Computed values

With LAK on r²SCAN geometries, we obtain for an O atom (bonded to 2 In and 1 Ga; 3.90 Å from the defect) at interstitial H (charge -1; as a hydroxyl; nearest metals Ga at 2.4 Å, In at 2.8 Å, In at 2.8 Å, Ga at 2.9 Å and Zn at 2.9 Å) in amorphous InGaZnO4 of low density (5.53 g/cm³) (remark: such values missed their lab check; a learned potential made the glass; it may ionize in a larger cell; metals trap two of the electrons, and in HSE06 such forms are almost never as stable as charge +1; includes a lasting rearrangement of the glass) a ¹⁷O quadrupole coupling constant (C_Q) of 4.69 MHz.